Computed values

[DFT (r2SCAN)] SnAl4O7 (#31), (100) face, terminated by a half layer of SnO, with AlO beneath: offset of the empty surface band minimum below the bulk CBM = 0.29 eV, isotropic part of the surface stress tensor (positive for tension) = -0.4 N/m
[hybrid DFT (HSE06)] PdF2-type magnesium fluoride, (100) face, F-terminated, with Mg beneath, from the bulk band edges: electron affinity (EA) = 1.57 eV
[DFT (r2SCAN)] Al2SrSi2 (#164), (10-10) face, Sr-terminated, with AlSi beneath and, on the other side, AlSi-terminated, with AlSi beneath: averaged surface energy E_surf = 1.12 J/m2, azimuthally averaged mean surface stress (tensile > 0) = 0.6 N/m
[r²SCAN with HSE06 band edges] high-temperature clinoenstatite (MgSiO3) (C2/c), P on Si's site: (+1/-1) level relative to the valence band maximum = 5.02 eV, (+1/-1) level's depth below the conduction band minimum = 1.56 eV
[hybrid DFT (HSE06)] Mg3ZnTe4 (P-43m), (210) surface, ending in half a plane of MgZn over Te, from the bulk band edges: electron affinity (EA) = 3.50 eV
[r²SCAN with HSE06 band edges] 4H-silicon carbide, substitutional H on the C site (HC), site 2a at 0 0 0.19 (remark: further charges may be stable): 300 K emission peak width (FWHM) for capture of a VBM hole by the 0 charge state = 0.46 eV
[r²SCAN with HSE06 band edges] ScGa7N8 (Cm), Mg on Ga's site, site 4b at 0.25 0.25 0.5 (remark: further charges may be stable): acceptor ionization energy (0/-1) = 0.62 eV, (0/-1) level's depth below the conduction band minimum = 2.76 eV
[hybrid DFT (HSE06)] Ba4TeSe2S (#74), (110) face, Ba4TeSe2S-terminated, with Ba4TeSe2S beneath, from the bulk band edges: VBM depth below vacuum = 4.81 eV
[hybrid DFT (HSE06)] ZrDy2S5 (#62), (001) face, S-terminated, with 3 S beneath, from the bulk band edges (remark: 4f levels left out): electron affinity (EA) = 4.61 eV
[r²SCAN+rVV10] SrH4S3O12 (#2): H–O nearest-neighbor distance = 1.00 Å, S–O nearest-neighbor distance = 1.43 Å, Sr–O nearest-neighbor distance = 2.47 Å
[DFT (r2SCAN)] Pd2ZrIn (Fm-3m), (110) surface, ending in Pd2ZrIn over Pd2ZrIn: isotropic part of the surface stress tensor (positive for tension) = 2.3 N/m
[r²SCAN with HSE06 band edges] dolomite-type MgSnB2O6, O self-interstitial (O_i) (remark: further charges may be stable): (+2/+1) level relative to the valence band maximum = 0.14 eV, (+2/+1) level's depth below the conduction band minimum = 5.70 eV, (+1/0) level relative to the valence band maximum = 1.02 eV, donor ionization energy (+1/0) = 4.82 eV, (0/-2) level relative to the valence band maximum = 3.63 eV, (0/-2) level's depth below the conduction band minimum = 2.21 eV
[DFT (r2SCAN)] Sc5SiSe5 (#12), (001) face, terminated by a half layer of Se, with ScSe beneath: isotropic part of the surface stress tensor (positive for tension) = 0.4 N/m
[hybrid DFT (HSE06)] alpha-Al2O3 (R-3c), Al vacancy: spectral width of the emission at T = 300 K (e⁻ capture, initial q = -2) = 0.88 eV
[r²SCAN+rVV10] Pb0.25Cd0.75Se (#186), random solid solution (remark: The cell didn't keep the structure that is given, since its atoms moved up to 1.0 Å from their sites, so its values are those of a distorted form): mean Cd–Se bond distance in the given structure = 2.65 Å, mean Pb–Se bond distance in the given structure = 2.93 Å
[DFT (r2SCAN)] zinc-blende InP (F-43m), Mg on In's site next to Mg on In's site: complex binding energy for (Mg_In-Mg_In) (q = -2) formed from Mg_In (q = -1) + Mg_In (q = -1) (positive means attraction) = -0.29 eV
[hybrid DFT (HSE06)] MgGe0.5Si0.5P2 (#122), random solid solution: theoretical band gap including spin-orbit coupling = 2.04 eV, theoretical bowing constant of the band gap = 0.06 eV
[r²SCAN+rVV10] ErBa2Cl7 (#14), (102) face, terminated by 2 Cl, with Cl beneath, from the bulk band edges (remark: 4f levels left out): electron affinity (EA) = 2.26 eV
[r²SCAN+rVV10] Tl2CO3 (C2/m), (100) surface, ending in Tl over Tl and CO3: displacement of surface thallium atoms away from the middle of the slab = -0.05 Å
[DFT (r2SCAN)] MoW (#65), (001) face, W-terminated, with Mo beneath and, on the other side, Mo-terminated, with W beneath: averaged surface energy E_surf = 3.27 J/m2, azimuthally averaged mean surface stress (tensile > 0) = 3.6 N/m
[r²SCAN+rVV10] TlHgICl2 (P21/m): V/N = 30.6 Å3/atom
[r²SCAN+rVV10] As2TeSe2 (#166): E_exf per unit area = 21.9 meV/Å², E_exf = 57 meV per atom, monolayer ionization potential = 5.53 eV
[DFT (r2SCAN)] AlPt2Ti2Sb (#122), (101) face, terminated by a half layer of Pt, with TiSb beneath: surface energy per unit area = 1.86 J/m2
[r²SCAN+rVV10] CdMg2Se3 (#9), neutral Cd monovacancy (VCd), Cd-rich: net magnetic moment change Δμ = 0.0 Bohr magnetons
[DFT (r2SCAN)] GaPdSc (#62), (101) face, Ga-terminated, with Pd beneath: surface energy per unit area = 1.38 J/m2
[DFT (r2SCAN)] pseudo-scheelite cesium perrhenate, (001) face, terminated by 2 O, with Cs beneath: surface energy per unit area = 0.13 J/m2
[r²SCAN with HSE06 band edges] Ti3PbO7 (#11), O monovacancy (VO), site 2e at 0.83 0.25 0.94 (remark: further charges may be stable): (+2/0) level relative to the valence band maximum = 2.55 eV, (+2/0) level's depth below the conduction band minimum = 0.77 eV
[r²SCAN+rVV10] ScSbTe3 (Pnma), (001) surface, ending in Te over Sb: isotropic part of the surface stress tensor (positive for tension) = 0.3 N/m
[hybrid DFT (HSE06)] Sn5Se4 (#14), (10-1) face, Se-terminated, with Sn and Sn beneath, from the bulk band edges: electron affinity (EA) = 4.88 eV
[r²SCAN with HSE06 band edges] cubic antiperovskite Ca3GeO (Pm-3m), As on Ge's site, in the growth that favours it most: ΔE_f(q = +1) with the Fermi energy at the VBM = 0.12 eV, ΔE_f(q = 0) with the Fermi energy at the VBM = 0.61 eV
[r²SCAN+rVV10 with HSE06 band edges] AlZnSbTe (#160), Sb monovacancy (VSb) (remark: further charges may be stable): zero-phonon line energy E_ZPL for capture of a hole by the defect with charge -3 = 1.28 eV, relaxation energy for hole capture in charge state -3 = 0.17 eV, average phonon energy for hole capture in charge state -3 = 23 meV, HR factor S, lower limit (h⁺ capture, charge state -3) = 7.3, ΔE_b (classical, nonradiative hole capture, q = -3) = 1.85 eV, E_em (radiative h⁺ capture, initial charge -3) = 1.11 eV
[PBE0] fluorite calcium fluoride, Na–Na complex (NaCa–NaCa): (+1/0) level relative to the valence band maximum = 1.06 eV, acceptor ionization energy (0/-1) = 1.71 eV, (-1/-2) level relative to the valence band maximum = 2.44 eV